Calculated properties

When Sr$_{3}$Al$_{2}$P$_{4}$ (#58) is calculated with r2SCAN+rVV10, the energy above hull (E$_{hull}$) is 29 meV/atom, the cohesive energy of the solid is 4.22 eV/atom and the crystallographic density D$_{x}$ is 3.25 g/cm^3.